## La2CoRhO6(11-20) slab (space group R-3), d_slab = 11.2 Å
r²SCAN+rVV10 results
remark: doubtful: it includes the strain energy of another functional's geometry
specific surface energy: 1.42 J/m2

## Y2CuGa(110) slab (space group Fm-3m), d_slab = 9.9 Å
mBEEF results
WF: 3.56 eV

## Mg4ZnCd3Te8 (space group C2)
r²SCAN+D3(BJ) results
remark: doubtful: it includes the strain energy of another functional's geometry
enthalpy of mixing ΔH_mix from the I-42d end members MgZnTe2 and MgCdTe2: 3.212 meV/atom

## Hf5RhSb2(101) slab (space group I4/mcm), d_slab = 4.9 Å
r²SCAN results
average nearest-neighbor distance: 2.745 Å
slab thickness between the outermost nuclei: 3.564 Å
shortest nearest-neighbor distance: 2.561 Å

## B2NP (space group Pmn21), (100) surface, 12.9 Å film
r²SCAN+D3(BJ)-ATM results
electron affinity χ: 3.81 eV

## Hf5NbRu6 (space group Immm)
PET-MAD-S 1.6 (machine-learned potential) results
lowest zone-center optical phonon frequency (negative if imaginary): 84.39 cm-1

## Au4Ag7Sb(110) slab (space group C2/m), d_slab = 11.2 Å
HSE results
WF: 4.44 eV

## Y4CoAg (space group C2/c)
GGA-PBEsol results
arithmetic mean of the Voigt and Reuss shear moduli: 18.66 GPa
Young's modulus E in the Hill approximation: 50.41 GPa
ν (Hill average): 0.351
longitudinal wave speed cL in a polycrystal: 3.717 km s⁻¹
polycrystalline shear wave velocity: 1.780 km s⁻¹
Debye temperature from elastic constants: 205.0 K

## Ti2RuNi2Al5(101) slab (space group P4/mmm), d_slab = 8.6 Å
r²SCAN+rVV10 results
density of states within about 0.2 eV of the Fermi energy: 0.705 states/eV per atom

## rhombohedral BiAlO3, Pt dopant on a Bi site (PtBi), 1/8 substitution
GGA-PBEsol results
substitutional energy: 4.37 eV

## In3AlO6 (space group R-3), Ga substituting for Al (site 1 of 2), 1 in 4
HSE results
calculated largest energy gap near the Fermi level: 3.199 eV
calculated E_gap (HOMO-LUMO): 3.199 eV

## Mn2Fe5Co (space group R3m)
MEAM (force field) results
elastic tensor component C44: 36.50 GPa
ν (Hill average): 0.374
longitudinal wave speed cL in a polycrystal: 5.407 km s⁻¹
polycrystalline shear wave velocity: 2.424 km s⁻¹
Debye temperature from elastic constants: 357.4 K

## Fe6Co2PdPtNi2 (space group Cm)
GGA-PBEsol results
density of states within about 0.4 eV of the Fermi energy: 1.073 states/eV per atom
spin polarisation in the vicinity of the Fermi level: -29.19 %
maximum spin magnetic moment on a single atom: 2.700 μ_B
enthalpy of mixing ΔH_mix from the Amm2 end members Fe3CoPtNi and Fe3CoPdNi: -2.269 meV/atom

## RuCo2PtAl4 (space group Cmmm), neutral Pt-on-Ru antisite (PtRu), relative to the pure elements, supercell of 32 atoms
SevenNet-0 (machine-learned potential) results
formation energy E_f: -0.26 eV

## Zn7S5Te2 (space group Cm), neutral Zn vacancy (VZn) (site 3 of 7), supercell size: 28 atoms
HSE results
remark: doubtful: the moment doesn't fit the electron count, so bands are partly filled on this k-mesh
calculated largest energy gap near the Fermi level: 2.021 eV
calculated E_gap (HOMO-LUMO): 0.000 eV
total spin moment per cell: 1 μ_B
maximum spin magnetic moment on a single atom: 0.433 μ_B

## InGa3Al2N6 (space group P31m), (10-10) surface, 14.5 Å film
N12-SX results
remark: doubtful: it includes the strain energy of another functional's geometry
specific surface energy: 2.05 J/m2